DFT results

Compound	Space group	Theory	Single-crystal elastic constant C33 [GPa]	Single-crystal elastic constant C44 [GPa]	ν (Hill average)	Longitudinal acoustic velocity (polycrystalline average) [km/s]	Polycrystalline shear wave velocity [km/s]	Elastic Debye temperature θD [K]
ScMgGe2	P4/mmm	HISS	170.1	16.65	0.358	4.749	2.233	283.6
Cs2AsOF5	I4mm	PBEsol	24.85	6.53	0.334	2.474	1.235	151.4